DFT results

Compound	Symmetry	System	Functional	Remark	Surface energy γ [J m⁻²]
rhombohedral AlBa2GaPd6	R-3, no. 148	(11-20) face, thickness t = 10.0 Å	DFT (r2SCAN)	doubtful: it includes the strain energy of another functional's geometry	1.09
tetragonal CuScZr4	P4/mmm, no. 123	(110) face, thickness t = 6.7 Å	hybrid DFT (HSE06)	doubtful: it includes the strain energy of another functional's geometry	1.58
In4GaAs3Sb2	Cm	(010) surface, 8.7 Å film	r2SCAN+SOC	doubtful: it includes the strain energy of another functional's geometry	0.47
tetragonal PdPtZr6	I4/mmm, no. 139	(100) face, thickness t = 7.0 Å	HSE12s	doubtful: it includes the strain energy of another functional's geometry	1.71
monoclinic InN3Sc2	C2/c, no. 15	(010) face, thickness t = 9.6 Å	GAM	doubtful: it includes the strain energy of another functional's geometry	1.69
monoclinic GaIn2N5Sc2	C2/m, no. 12	(100) face, thickness t = 13.8 Å	r2SCAN+SOC	-	2.77
trigonal AlMo2	P-3m1, no. 164	(10-11) face, thickness t = 4.4 Å	PET-MAD-S 1.6 (machine-learned potential)	-	2.69
orthorhombic MgO2Zn	Pmmn, no. 59	(100) face, thickness t = 9.0 Å	PBEsol+U	doubtful: it includes the strain energy of another functional's geometry	1.93
orthorhombic BaITe	Immm, no. 71	(010) face, thickness t = 13.0 Å	r2SCAN+D4+SOC	doubtful: it includes the strain energy of another functional's geometry	0.19
hexagonal CoZnZr	P-62m, no. 189	(10-10) face, thickness t = 5.9 Å	hybrid DFT (HSE06)	doubtful: it includes the strain energy of another functional's geometry	2.03
tetragonal AlInTi2	P4/mmm, no. 123	(110) face, thickness t = 4.1 Å	MACE-MPA-0 (machine-learned potential)	-	1.35
RuIr	I41/amd	(110) surface, 9.4 Å film	MS-PBEl	doubtful: it includes the strain energy of another functional's geometry	3.35
rhombohedral CaO3Ti	R-3, no. 148	(10-11) face, thickness t = 4.4 Å	DFT (r2SCAN)	-	1.02
tetragonal C4NbTa4	I4/m, no. 87	(001) face, thickness t = 6.7 Å	PET-OMat-S (machine-learned potential)	-	1.69
tetragonal MnNSiY	P4/nmm, no. 129	(100) face, thickness t = 7.2 Å	DFT-LDA	doubtful: it includes the strain energy of another functional's geometry	2.13
tetragonal CoCu4Ni5	P4/mmm, no. 123	(110) face, thickness t = 5.2 Å	EAM (force field)	-	1.73